First-principles data

According to r2SCAN, a neutral Ca vacancy in Ca2PdIn (space group P4/mmm) (32-atom cell) has a density of states within about 0.4 eV of the Fermi level of 0.442 states/eV per atom. According to LDA, a V_{Mn}⁰ center in a sheet of manganese tin sulfide MnSnS₄ (36-atom host supercell) (remark: doubtful: the moment doesn't fit the electron count, so bands are partly filled on this k-mesh) has a net spin moment of the cell of 11.92 μB and a largest spin moment on one atom of 3.040 μB. At the r²SCAN+rVV10 level, a (101) slab of CaNi₂Cu₄ intermetallic (space group I4/mmm) (film thickness 7.6 Å) shows a calculated band gap of 0.00 eV. According to r2SCAN, a (001) slab of Ni₄Al intermetallic (space group I4/m) (film thickness 3.5 Å) has a density of states within about 0.2 eV of the Fermi level of 1.417 states/eV per atom. Experimentally, YVO4 (I41/amd) has a bulk modulus of 138 GPa. According to PET-OMat-S+D3(BJ) (machine-learned potential), wakefieldite (YVO₄) has a bulk modulus of 132 GPa. At the r2SCAN level, a Sb_{P} center (next to 4 In) in In₅GaP₄As₂ (space group P4̄m2) (1 in every 8 substituted) shows a substitution energy of 0.61 eV. At the PBEsol level, a Zn_{In} center in LaNiIn intermetallic (space group P31m) (1 in every 9 substituted) shows a substitution energy of 0.47 eV. At the r2SCAN level, a (100) slab of Sc₂Pd₂Ag intermetallic (space group P4/mbm) (film thickness 3.7 Å) shows a mean distance to the nearest neighbour of 2.677 Å, a distance between the film's outermost nuclei of 2.357 Å and a shortest distance between two atoms of 2.613 Å. At the r2SCAN level, the manganese iron indium nitride Mn₂FeInN (space group P4/mmm) shows a density of states within about 0.4 eV of the Fermi level of 0.593 states/eV per atom, a spin polarisation near the Fermi level of -43.09 % and a largest spin moment on one atom of 3.274 μB. According to r2SCAN, HfZrTi₂Nb₄Ge₄ (space group Amm2) has a formation energy of -0.65 eV/atom. According to r2SCAN, a V_{Ir}⁰ center in calcium iridium boride Ca₂IrB (space group R3m) (28-atom supercell, referenced to the pure elements) has a formation energy of 2.38 eV. According to PBEsol, a V_{Br}⁰ center (next to 3 Ge) in a sheet of PbGe₂Br₆ (27-atom host supercell) has a height between the outermost atoms of 3.509 Å, a mean outward shift of the defect site's first shell of neighbours of -0.165 Å and a largest shift of a host atom of 0.405 Å. At the HSE06 level, a Mn_{Pd} center in C11b Ti₂Pd (1 in every 9 substituted) (remark: doubtful) shows a substitution energy of 2.69 eV. At the r2SCAN level, a Cd_{Ga} center (9-fold site) in SrAu₆Ga₄ intermetallic (space group P6̄m2) (1 in every 12 substituted) shows a density of states within about 0.4 eV of the Fermi level of 0.320 states/eV per atom. At the PBEsol level, a F_{O} center (site 4 of 6) in Ca₂AgTeO₆ (space group P1) (1 in every 18 substituted) shows a density of states within about 0.4 eV of the Fermi level of 0.308 states/eV per atom. According to BLYP, a V_{O}⁰ center in PbFCl-type ZrOS (24-atom supercell, referenced to the pure elements) (remark: doubtful: it includes the strain energy of another functional's geometry) has a formation energy of 4.34 eV. According to EAM (force field), Al₉NiPt₅ intermetallic (space group R3) has a volume of 16.1 Å³/atom. According to optPBE-vdW, a neutral Pd vacancy in PtPd (space group P-6m2) (36-atom cell) has a density of states within about 0.4 eV of the Fermi level of 1.679 states/eV per atom. At the vdW-DF3-opt2 level, a V_{Zr}⁰ center in zirconium palladium silicide ZrPdSi (space group Pnma) (24-atom supercell, referenced to the pure elements) shows a formation energy of 4.28 eV. According to OFR2, a neutral N vacancy (site 2 of 3) in In6N5As (space group Cm) (36-atom cell, from the pure elements) (remark: doubtful: it includes the strain energy of another functional's geometry) has a formation energy of 1.28 eV. According to HSE06, Pt substituting for Cu in Cu2ZnSnSe4 (space group I-42m) (1 in 10) has a calculated gap between filled and empty levels of 0.000 eV. According to SevenNet-l3i5 (machine-learned potential), the rubidium cadmium tin chloride Rb₂CdSnCl₆ (space group R3̄) (remark: without LO-TO splitting) has a highest zone-center phonon frequency of 252 cm-1. At the LDA level, the potassium iridium fluoride KIrF₆ (space group R3̄m) shows a largest spin moment on one atom of 1.147 μB. According to MS-B86bl, a C_{Si} center in Mn5Si3-type Ti₅Si₃ (1 in every 12 substituted) (remark: doubtful: it includes the strain energy of another functional's geometry) has a substitution energy of 1.93 eV. At the HSE06 level, Br substituting for I (next to 1 Bi, 4 I, 4 O and 4 Y) in a sheet of YBiO2I2 (1 in 8) shows a calculated widest gap near the Fermi level of 2.706 eV and a calculated gap between filled and empty levels of 2.706 eV. At the HSE06+D3(BJ) level, Hf₄Ta₄Te₃Se (space group I4mm) shows a formation energy of -0.65 eV/atom. According to PBEsol, Ag2HgSiS4 (space group Pmn21) has a volume of 21.7 Å³/atom. According to r2SCAN, the hafnium zirconium titanium oxide Hf₄Zr₃TiO₄ (space group Cm) has a mean distance from Ti to its 3 nearest neighbours of 2.219 Å and a mean distance from Zr to its 3 nearest neighbours of 2.319 Å. According to r²SCAN+D3(BJ), Re₂SSe₂Te (space group P1̄) has a volume of 21.5 Å³/atom. According to AK13, Y₂In₂SeS₅ (space group Cm) has a hole mass (harmonic mean over directions) of 1.492 m_e. At the LDA level, a Se_{As} center in strontium gold arsenide SrAuAs (space group P6₃/mmc) (1 in every 8 substituted) (remark: doubtful: it includes the strain energy of another functional's geometry) shows a substitution energy of 0.13 eV. According to r2SCAN, a Sn_{Sb} center in Sc₂AsSb (space group P6₃/mmc) (1 in every 8 substituted) has a lattice constant a of 3.984 Å, a lattice constant c of 13.40 Å, a mean distance from the doped site to its 6 nearest neighbours of 2.970 Å and a change in volume per atom of 0.039 %.